{"formula": "Ba1 Cu2 O2", "sg": "I4_1/amd", "case": "Na_Ba center, 1 in 6", "xc": "HSE06", "remark": "doubtful: the run may have ended in a false, metastable or unconverged electronic or spin state", "calculated maximum gap around the Fermi energy [eV]": 2.508}
{"formula": "InAlTe3", "sg": "R3m", "case": "Sn substituting for Al, 1 in 7", "xc": "HSE06", "remark": "doubtful: it includes the strain energy of another functional's geometry", "substitutional energy [eV]": -0.1}
{"formula": "Y3CuAl3Ge2", "sg": "P-62m", "xc": "PET-OMAD-S (machine-learned potential)", "remark": "without LO-TO splitting", "highest phonon wavenumber at q = 0 (without LO–TO splitting) [cm^-1]": 308}
{"formula": "Mo1 N1", "sg": "P3m1", "case": "As_N center, 1 in 18", "xc": "vdW-DF3-opt2", "DOS within ~0.4 eV of EF [states/eV per atom]": 0.534}
{"formula": "Ba2 Cd2 Cu2 S5 (100) surface", "sg": "C2/m", "case": "19.9 Å film", "xc": "BEEF-vdW", "remark": "doubtful: it includes the strain energy of another functional's geometry", "E_surf [J/m2]": 0.5}
{"formula": "In2Al2SSe3", "sg": "Pm", "xc": "PET-MAD-S 1.6+D3(BJ) (machine-learned potential)", "volume per atom [Å3/atom]": 26}
{"formula": "ScRhAs", "sg": "Pnma", "case": "(001) surface, 7.5 Å film", "xc": "PBEsol", "E_surf [J/m2]": 1.8}
{"formula": "Al2 C1 Nb3 (001) surface", "sg": "P4_132", "case": "7.1 Å film", "xc": "MVS", "WF [eV]": 3.9}
{"formula": "I1 Mg1 Sb1 Se2 (100) surface", "sg": "C2/m", "case": "6.6 Å film", "xc": "HSEsol", "VBM depth below vacuum [eV]": 6.0}
{"formula": "BaCu2P2", "sg": "P4/nmm", "xc": "EV93", "DOS within ~0.2 eV of EF [states/eV per atom]": 0.410}
{"formula": "Al3 Pt2 Ru2 Ti1 (110) surface", "sg": "P4mm", "case": "8.7 Å film", "xc": "HSE06", "WF [eV]": 4.7}
{"formula": "Br6 Ca2 Pb1", "sg": "C2/m", "case": "2D sheet, 1 layer", "xc": "HSE06+D3", "conduction band minimum below the vacuum level [eV]": 3.2}